Crystal & Case & Theory & Remark & Barrier to hop into a neighbouring Pd vacancy [eV] \\
\hline
Be on Pd's site in amorphous Pd80Si20 & mean over sites & PBEsol on r2SCAN geometries & not checked against measurements; a learned potential made the glass; sites were chosen for an easy hop of the host's atom & 0.55 \\